* As in place of one Ti atom 2.8 Å below the Si/Ti-terminated C54-TiSi2(131) surface, axes a < b < c, As relaxes off the site: rev-vdW-DF2 (remark: this method missed its lab check on pure metals; metastable, as a structure with a displaced host atom lies lower) substitution energy (As taken from gaseous AsH3 minus 3/2 H2, Ti returned to solid Ti) 3.03 eV, segregation energy (from the like site 4.6 Å deep, negative if this site is favored) -0.06 eV
* one Pd atom in Ru(0001) (substitutional site, top surface layer): rev-vdW-DF2 (remark: this method missed its lab check on pure metals) substitution energy (Pd taken from solid Pd, Ru returned to solid Ru) -0.28 eV, segregation energy (from the like site 4.2 Å deep, negative if this site is favored) -0.72 eV
* Al substituting for one Si atom at a depth of 2.5 Å in Si-terminated tetragonal MoSi2(112): RPBE on rescaled rev-vdW-DF2 geometries (remark: the same calculation in rev-vdW-DF2 missed its lab check on pure metals) substitution energy (Al taken from solid Al, Si returned to solid Si) 0.20 eV, segregation energy (from the like site 4.4 Å deep, negative if this site is favored) 0.02 eV
* Ru substituting for one Si atom at a depth of 0.3 Å in Ni/Si-terminated NiSi(111), axes b < a < c, Ru relaxes off the site: rev-vdW-DF2 (remark: this method missed its lab check on pure metals; a host atom moved far off its site) substitution energy (Ru taken from solid Ru, Si returned to solid Si) 1.66 eV, segregation energy (from the like site 4.9 Å deep, negative if this site is favored) -0.81 eV
* one Ge atom in Rh(111) (substitutional site, top surface layer): BEEF-vdW on rescaled rev-vdW-DF2 geometries (remark: the same calculation in rev-vdW-DF2 missed its lab check on pure metals) substitution energy (Ge taken from solid Ge, Rh returned to solid Rh) -1.55 eV, segregation energy (from the like site 4.3 Å deep, negative if this site is favored) -0.93 eV
* single Al impurity on a lattice site in the uppermost plane of the stepped (211) surface of Ir: r2SCAN+rVV10 on rescaled rev-vdW-DF2 geometries (remark: the same calculation in rev-vdW-DF2 missed its lab check on pure metals) substitution energy (Al taken from solid Al, Ir returned to solid Ir) -2.36 eV, segregation energy (from the like site 4.6 Å deep, negative if this site is favored) -0.92 eV
* P-substituted RuAl(100) (Al-terminated, one Al → P, site depth 2.8 Å): RPBE on rescaled rev-vdW-DF2 geometries (remark: the same calculation in rev-vdW-DF2 missed its lab check on pure metals) substitution energy (P taken from gaseous PH3 minus 3/2 H2, Al returned to solid Al) 0.47 eV, segregation energy (from the like site 5.8 Å deep, negative if this site is favored) 0.39 eV